{"compound": "FeCoPt2Ni2", "space_group": "P-6m2", "system": "pressurized to 2 GPa", "method": "MS-PBEl", "net moment [μB/atom]": 1.2}
{"compound": "CoNi2Ga", "space_group": "P4/mmm", "system": "biaxial ε∥ = -2%, (001) plane", "method": "PBEsol", "volume [Å³/atom]": 11}
{"compound": "antiperovskite Sr3SnO", "space_group": "Pm-3m", "system": "+4.5% shear strain between [110] and [001]", "method": "SOGGA11-X", "calculated smallest direct gap [eV]": 1.463, "energy relative to the unstrained cell [meV/atom]": 7.098, "shear stress [GPa]": 1.556}
{"compound": "Ba7AlBi2O2", "space_group": "I4/mmm", "method": "MACE-MPA-0 (machine-learned potential)", "bulk modulus [GPa]": 32}
{"compound": "ordered In0.5Ga0.5N", "space_group": "P3m1", "method": "LDA", "volume [Å³/atom]": 13}
{"compound": "Li2CsAsI6", "space_group": "R-3", "method": "PBEsol", "energy of formation [eV/atom]": -1.1}
{"compound": "MgCd2Zn2O5", "space_group": "C222", "method": "PBEsol", "energy of formation [eV/atom]": -1.5}
{"compound": "La3CuZn2CdSi2", "space_group": "Amm2", "method": "PET-MAD-S 1.6 (machine-learned potential)", "volume [Å³/atom]": 22}
{"compound": "Ba2SrSb2", "space_group": "P-3m1", "method": "LDA", "elastic constant C44 [GPa]": 15.33, "Poisson's ratio (Hill average)": 0.321, "longitudinal speed of sound in a polycrystal [km/s]": 3.126, "transverse speed of sound in a polycrystal [km/s]": 1.606, "elastic Debye temperature [K]": 157.0}
{"compound": "Ge2TeSe6", "space_group": "C2/m", "method": "r²SCAN+rVV10", "density of states within about 0.2 eV of the Fermi level [states/eV per atom]": 0.143}
{"compound": "C14 Laves phase TaCo2", "system": "+3% uniaxial deformation along [11-20]", "method": "SevenNet-l3i5 (machine-learned potential)", "energy relative to the unstrained cell [meV/atom]": 7.121, "uniaxial stress, positive in tension [GPa]": 5.968}
{"compound": "Au2CoSn", "space_group": "F-43m", "method": "rev-vdW-DF2", "remark": "doubtful: it includes the strain energy of another functional's geometry", "energy of formation [eV/atom]": 0.2}
{"compound": "Fe2Pt3Pd2", "space_group": "C2/m", "method": "MACE-MPA-0 (machine-learned potential)", "remark": "without LO-TO splitting", "top optical phonon [cm-1]": 205}
{"compound": "NpCo2Si2", "space_group": "I4/mmm", "method": "MACE-MPA-0 (machine-learned potential)", "remark": "not the ground state", "elastic constant C44 [GPa]": 67.35, "Poisson's ratio (Hill average)": 0.281, "longitudinal speed of sound in a polycrystal [km/s]": 4.555, "transverse speed of sound in a polycrystal [km/s]": 2.515, "elastic Debye temperature [K]": 338.6}
{"compound": "C7H8N4S", "space_group": "P2_1", "system": "pressurized to 1 GPa", "method": "r²SCAN+D3(BJ)", "hole mass (harmonic mean over directions) [m_e]": 2.791}
{"compound": "PtNi7", "space_group": "P-6m2", "method": "PBEsol", "elastic constant C44 [GPa]": 60.68, "Poisson's ratio (Hill average)": 0.339, "longitudinal speed of sound in a polycrystal [km/s]": 5.521, "transverse speed of sound in a polycrystal [km/s]": 2.725, "elastic Debye temperature [K]": 408.2}
{"compound": "ZrTi2SnS8", "space_group": "C2/m", "system": "under +3% shear between [010] and [001]", "method": "LDA", "density of states within about 0.4 eV of the Fermi level [states/eV per atom]": 0.227, "energy relative to the unstrained cell [meV/atom]": 1.122, "shear stress [GPa]": 0.590}
{"compound": "RbN3", "space_group": "R-3m", "method": "PBEsol", "lowest optical phonon at the zone centre (negative if imaginary) [cm⁻¹]": 115.8, "mean electronic relative permittivity": 2.237, "long-wavelength refractive index (mean over directions)": 1.496, "birefringence (extraordinary less ordinary index)": 0.368}
{"compound": "MnPd4", "space_group": "P-1", "system": "+0.5% uniaxial deformation along [010]", "method": "r2SCAN", "lattice constant a [Å]": 3.932, "lattice constant b [Å]": 4.800, "lattice constant c [Å]": 4.774, "density [g/cm³]": 10.66, "mean distance to the nearest neighbour [Å]": 2.752, "shortest distance from Pd to its first shell of neighbours [Å]": 2.752}
{"compound": "hexagonal Laves phase Mn2Co3Ge", "space_group": "P6_3/mmc", "system": "-1.5% equibiaxial strain in (11-20), other strain components zero", "method": "HSE06", "net moment [μB/atom]": 2.2}
{"compound": "RbNa2Tl3I6", "space_group": "C2/m", "method": "r2SCAN", "volume [Å³/atom]": 41}
{"compound": "AgPdSn", "space_group": "F-43m", "method": "r2SCAN", "density [g/cm³]": 8.924, "mean distance to the nearest neighbour [Å]": 2.720, "lattice constant a [Å]": 6.282, "mean distance from the Pd site to its 8 nearest neighbours [Å]": 2.720}
{"compound": "As2O3 (arsenic trioxide)", "space_group": "P2_1/m", "method": "rev-vdW-DF2", "remark": "doubtful", "mean electron mass [m_e]": 1.94}
{"compound": "ScPb2TaO6", "space_group": "P4/mbm", "system": "-3% uniaxial strain along [100], other dimensions held", "method": "HSE06", "calculated smallest direct gap [eV]": 2.820, "energy relative to the unstrained cell [meV/atom]": 12.32, "uniaxial stress, positive in tension [GPa]": -9.638}